DFT results

| Compound | Space group | Case | Theory | Result |
|---|---|---|---|---|
| Co1 Ni1 Si6 Ti1 | No. 156 | substitutional iron on the cobalt site (FeCo), 1 of 4 replaced | DFT-r2SCAN | DOS within ~0.4 eV of E_F 0.274 states/eV per atom |
| Ag1 Al1 | No. 156 | substitutional zinc on the aluminum site (ZnAl) (site 3 of 4), doped with 25% zinc | DFT-PBEsol | DOS within ~0.4 eV of E_F 0.317 states/eV per atom |
| C1 Co1 Mn1 Te1 | No. 31 | substitutional phosphorus on the carbon site (PC), 1 of 8 replaced | DFT-PBEsol | DOS within ~0.4 eV of E_F 0.665 states/eV per atom; spin polarisation near the Fermi level -11.44 %; total spin moment m_s of the cell 16.02 μB; max. atomic spin moment m_s 2.288 μB |
| InGaSb2 | Cm | - | DFT-PBE | DOS within ~0.4 eV of E_F 0.402 states/eV per atom |
| Cu2 Sb2 Sr1 | No. 129 | - | DFT-PBEsol | DOS within ~0.4 eV of E_F 0.288 states/eV per atom |
| Hf3 S2 Se2 Te4 Zr1 | No. 8 | - | DFT (LDA) | DOS within ~0.4 eV of E_F 0.227 states/eV per atom |
| Al4 Ca1 Si4 Sr1 | No. 10 | substitutional indium on the aluminum site (InAl) (site 2 of 2), doped with 25% indium | DFT-PBE | DOS within ~0.4 eV of E_F 0.136 states/eV per atom |
| Al1 Ga1 Hf4 Zr2 | No. 25 | - | DFT-r2SCAN | DOS within ~0.4 eV of E_F 0.861 states/eV per atom; energy of mixing ΔE_mix (reference states: Hf2ZrAl and Hf2ZrGa, both in space group Pmm2) 2.037 meV/atom |
| In2GaAs2Sb | P3m1 | neutral As vacancy (next to 1 Ga and 3 In), 24-atom cell | RPBE | DOS within ~0.4 eV of E_F 0.191 states/eV per atom |
| Se4 Ta1 W1 | - | substitutional antimony on the tungsten site (SbW) in a sheet, doped with 16.7% antimony | DFT-PBE | DOS within ~0.4 eV of E_F 0.342 states/eV per atom |
| Al4 Ni3 | No. 2 | - | DFT (LDA) | DOS within ~0.4 eV of E_F 0.500 states/eV per atom |
| Al1 As1 In1 Sb1 | No. 160 | substitutional silicon on the arsenic site (SiAs), doped with 14.3% silicon | DFT-PBEsol | DOS within ~0.4 eV of E_F 0.428 states/eV per atom |
| ordered Sn0.5Ge0.5 | No. 216 | - | LAK | DOS within ~0.4 eV of E_F 0.036 states/eV per atom |
| Co4 Nb1 Ti1 | No. 216 | substitutional nickel on the cobalt site (NiCo), 1 of 16 replaced | DFT-PBE | DOS within ~0.4 eV of E_F 1.375 states/eV per atom |
| Cu3Au-type HfRh3 | - | neutral hydrogen in an interstitial position (H_i), supercell size: 32 atoms | DFT-PBE | DOS within ~0.4 eV of E_F 0.856 states/eV per atom |
| R8 germanium | - | - | rSCAN | DOS within ~0.4 eV of E_F 0.102 states/eV per atom |